Computed values

Compound & Space group & Functional & net spin moment [Bohr magnetons per atom] \\
\hline
CsCl-type ScAl & - & DFT (r2SCAN) & 0.00 \\
NaLa(O$_{2}$)$_{2}$ & I$\bar{4}$2d & DFT (r2SCAN) & 0.00 \\
Rb2PdI5 & P4/mmm, tetragonal & DFT (r2SCAN) & 0.00 \\
FeOCl-type titanium(III) oxide chloride & Pmmn & hybrid DFT (HSE06) & 0.00 \\
hafnium rhodium carbide (HfRh$_{3}$C) & Pm$\bar{3}$m & DFT (r2SCAN) & 0.07 \\
magnesium monosulfide (MgS) & P4$_{2}$/mnm & r2SCANh & 0.00 \\
calcium lutetium telluride (CaLu$_{2}$Te$_{4}$) & P2/c & r2SCAN+rVV10 & 0.00 \\
RbTiF4 & Pmma, orthorhombic & r2SCAN+rVV10 & 0.00 \\
ordered Cs$_{0.75}$K$_{0.25}$Br & I$\bar{4}$3m & DFT (r2SCAN) & 0.00 \\
Pt3Zn3Sn4 & Im-3m & DFT (r2SCAN) & 0.00 \\
Eu-Rh-In compound EuRhIn$_{2}$ & Cmcm & DFT (r2SCAN) & 1.74 \\
MnCrSi$_{2}$N$_{4}$ & P2$_{1}$ & r2SCAN+rVV10 & 0.00 \\